Co₂ZrGe (space group Fm-3m) by r²SCAN -> plasma frequency 3.20 eV, rms Fermi velocity 5.55 ×10⁵ m/s, resistivity times mean free path 27.1 ×10⁻¹⁶ Ω m², spin polarisation of current 100 %
RuNb₄S₈ (space group P6₃/mmc) by r²SCAN -> plasma frequency 1.63 eV, rms Fermi velocity 2.65 ×10⁵ m/s, resistivity times mean free path 50.7 ×10⁻¹⁶ Ω m², lowest plasma frequency 1.46 eV, highest plasma frequency 1.92 eV, resistivity times mean free path along best axis 40.2 ×10⁻¹⁶ Ω m²
Sr₂LaYS₄ (space group P2/m) by r2SCAN+rVV10 -> plasma frequency 4.04 eV, rms Fermi velocity 6.42 ×10⁵ m/s, resistivity times mean free path 20.4 ×10⁻¹⁶ Ω m², lowest plasma frequency 3.58 eV, highest plasma frequency 4.38 eV, resistivity times mean free path along best axis 18.0 ×10⁻¹⁶ Ω m²
CaRh₄In₈ (space group I4/mmm) by r²SCAN -> plasma frequency 4.03 eV, rms Fermi velocity 4.98 ×10⁵ m/s, resistivity times mean free path 16.5 ×10⁻¹⁶ Ω m², lowest plasma frequency 3.34 eV, highest plasma frequency 4.34 eV, resistivity times mean free path along best axis 14.4 ×10⁻¹⁶ Ω m²
Ti4Pd2In5 (space group P2/m) by r²SCAN -> plasma frequency 1.93 eV, rms Fermi velocity 2.99 ×10⁵ m/s, resistivity times mean free path 42.1 ×10⁻¹⁶ Ω m², lowest plasma frequency 1.29 eV, highest plasma frequency 2.69 eV, resistivity times mean free path along best axis 23.3 ×10⁻¹⁶ Ω m²
W₂Ni₂₁B₆ (space group Fm-3m) by r²SCAN -> plasma frequency 2.19 eV, rms Fermi velocity 1.87 ×10⁵ m/s, resistivity times mean free path 21.0 ×10⁻¹⁶ Ω m²
EuMoON2 (space group P1) by r²SCAN -> plasma frequency 1.40 eV, rms Fermi velocity 1.12 ×10⁵ m/s, resistivity times mean free path 55.1 ×10⁻¹⁶ Ω m², lowest plasma frequency 0.63 eV, highest plasma frequency 2.25 eV, resistivity times mean free path along best axis 33.4 ×10⁻¹⁶ Ω m²
Sr2Pt4CuSn3 (space group P-4m2) by r²SCAN -> plasma frequency 4.65 eV, rms Fermi velocity 6.35 ×10⁵ m/s, resistivity times mean free path 14.8 ×10⁻¹⁶ Ω m², lowest plasma frequency 3.51 eV, highest plasma frequency 5.12 eV, resistivity times mean free path along best axis 12.0 ×10⁻¹⁶ Ω m²
La₃PdZn₃ (space group Imm2) by r²SCAN -> plasma frequency 2.69 eV, rms Fermi velocity 2.60 ×10⁵ m/s, resistivity times mean free path 19.7 ×10⁻¹⁶ Ω m², lowest plasma frequency 2.08 eV, highest plasma frequency 3.08 eV, resistivity times mean free path along best axis 15.2 ×10⁻¹⁶ Ω m²
ScTa2B6 (space group P6/mmm) by r²SCAN -> plasma frequency 6.53 eV, rms Fermi velocity 8.85 ×10⁵ m/s, resistivity times mean free path 10.4 ×10⁻¹⁶ Ω m², lowest plasma frequency 6.40 eV, highest plasma frequency 6.60 eV, resistivity times mean free path along best axis 10.4 ×10⁻¹⁶ Ω m²
Sr₂CuTe₂F₂ (space group P-4m2) by r²SCAN -> plasma frequency 2.23 eV, rms Fermi velocity 3.62 ×10⁵ m/s, resistivity times mean free path 37.6 ×10⁻¹⁶ Ω m², lowest plasma frequency 0.23 eV, highest plasma frequency 2.73 eV, resistivity times mean free path along best axis 25.3 ×10⁻¹⁶ Ω m²
LaIrPdSi₂ (space group I-4m2) by r²SCAN -> plasma frequency 3.59 eV, rms Fermi velocity 3.51 ×10⁵ m/s, resistivity times mean free path 15.1 ×10⁻¹⁶ Ω m², lowest plasma frequency 3.45 eV, highest plasma frequency 3.65 eV, resistivity times mean free path along best axis 14.4 ×10⁻¹⁶ Ω m²
MgPd₁₂Ga₃ (space group P4/mmm) by r²SCAN -> plasma frequency 4.25 eV, rms Fermi velocity 3.46 ×10⁵ m/s, resistivity times mean free path 10.8 ×10⁻¹⁶ Ω m², lowest plasma frequency 3.70 eV, highest plasma frequency 4.50 eV, resistivity times mean free path along best axis 9.87 ×10⁻¹⁶ Ω m²
Sc₃Mg₂Cu₂ (space group Cmmm) by r²SCAN -> plasma frequency 3.87 eV, rms Fermi velocity 3.56 ×10⁵ m/s, resistivity times mean free path 12.7 ×10⁻¹⁶ Ω m², lowest plasma frequency 2.86 eV, highest plasma frequency 4.39 eV, resistivity times mean free path along best axis 9.95 ×10⁻¹⁶ Ω m²
Mg₇Zn₂Ga₂ (space group C2/m) by r²SCAN -> plasma frequency 5.84 eV, rms Fermi velocity 8.63 ×10⁵ m/s, resistivity times mean free path 13.4 ×10⁻¹⁶ Ω m², lowest plasma frequency 5.34 eV, highest plasma frequency 6.31 eV, resistivity times mean free path along best axis 11.7 ×10⁻¹⁶ Ω m²
PaSi₂ (space group P6/mmm) by r²SCAN -> plasma frequency 4.76 eV, rms Fermi velocity 4.18 ×10⁵ m/s, resistivity times mean free path 9.70 ×10⁻¹⁶ Ω m², lowest plasma frequency 3.59 eV, highest plasma frequency 5.25 eV, resistivity times mean free path along best axis 8.17 ×10⁻¹⁶ Ω m²